1. a-InGaZnO4, O atom (bonded to 1 In, 1 Ga and 2 Zn; 3.99 Å from the defect) at interstitial H (charge -1; as a hydroxyl; nearest metals In at 2.5 Å, Ga at 2.6 Å, Ga at 2.7 Å, In at 2.8 Å and Ga at 2.9 Å): r2SCAN (remark: not checked against measurements; a learned potential made the glass; metals trap two of the electrons, and in HSE06 such forms are almost never as stable as charge +1; without the cell's charged background, about 0.2 eV higher per unit of positive charge; with the core hole its sign may differ) initial-state O 1s core-level binding energy shift relative to the O average in the defect-free film 0.47 eV, initial-state ΔBE(O 1s) vs. the same atom without the defect 0.25 eV
2. amorphous In-Ga-Zn oxide (In:Ga:Zn = 2:1:1), O atom (neighbours In at 2.01 Å (which has 5 O), In at 2.12 Å (4 O), In at 2.15 Å (6 O); 3.02 Å from the defect) at an O vacancy (charge 0; the missing O was bonded to 3 In and 1 Ga; nearest metals In at 1.8 Å, Ga at 1.9 Å, In at 2.6 Å, In at 3.4 Å and In at 3.6 Å): r2SCAN (remark: not checked against measurements; a learned potential made the glass; with the core hole its sign may differ) initial-state O 1s core-level binding energy shift relative to the O average in the defect-free film -0.37 eV, initial-state ΔBE(O 1s) vs. the same atom without the defect -0.73 eV
3. amorphous In-Ga-Zn oxide (In:Ga:Zn = 2:1:2), O atom (bonded to 2 In and 2 Zn; 2.88 Å from the defect) at an O vacancy holding one H (charge +1; as H on metal; the missing O was bonded to 3 In and 1 Ga; nearest metals Ga at 1.8 Å, In at 2.4 Å, In at 2.5 Å, In at 2.5 Å and Ga at 3.6 Å): r2SCAN (remark: not checked against measurements; a learned potential made the glass; without the cell's charged background, about 0.2 eV higher per unit of positive charge; with the core hole its sign may differ) initial-state O 1s core-level binding energy shift relative to the O average in the defect-free film 0.23 eV, initial-state ΔBE(O 1s) vs. the same atom without the defect 0.08 eV